Calculated properties

Within r2SCAN with HSE06's shift, melt-quenched amorphous 87.6ZrO2·7.3Nb2O5·5.1Ta2O5 (remark: a learned potential made the glass) is found to have a theoretical Tauc gap of 4.46 eV and a refractive index at 633 nm of 2.215.
Within r2SCAN+rVV10, melt-quenched amorphous 35.6ZrO2-32.2TiO2-14.9Al2O3-17.2HfO2 (mol%) (remark: a learned potential made the glass) is found to have a density of 5.195 g/cm³, a Young's modulus of 140 GPa, a mean coordination of the cations of 5.76, a mean bond length of 2.006 Å and a formation energy of -3.46 eV/atom.
melt-quenched amorphous Si50C50 (density 2.720 g/cm³) was studied in r2SCAN with HSE06's shift (remark: a learned potential made the glass; this method failed a lab check: refractive index), where its refractive index at 633 nm equals 2.900.
amorphous Sb27As20Te53 was studied in r2SCAN+rVV10 (remark: a learned potential made the glass), where its density equals 5.697 g/cm³, its Young's modulus equals 21.0 GPa, its mean coordination equals 2.62, its mean bond length equals 2.792 Å and its formation energy equals 0.0489 eV/atom.
Within r2SCAN with HSE06's shift, melt-quenched amorphous 54.4Al2O3-40SiO2-5.6B2O3 (mol%) (remark: a learned potential made the glass) is found to have a theoretical Tauc gap of 5.94 eV and a refractive index at 633 nm of 1.604.
melt-quenched amorphous 52.4Y2O3-41.3ZrO2-6.3Nb2O5 (mol%) was studied in r²SCAN (remark: a learned potential made the glass), where its static dielectric constant equals 21.7.
melt-quenched amorphous 35In2O3·60.1SnO2·4.9Ga2O3 was studied in r2SCAN with HSE06's shift (remark: a learned potential made the glass), where its refractive index at 633 nm equals 2.091.
Within r2SCAN+rVV10, melt-quenched amorphous Ge49Te24Se27 (remark: a learned potential made the glass) is found to have a density of 5.172 g/cm³, a Young's modulus of 28.6 GPa, a mean coordination of 2.99, a mean bond length of 2.607 Å and a formation energy of -0.0314 eV/atom.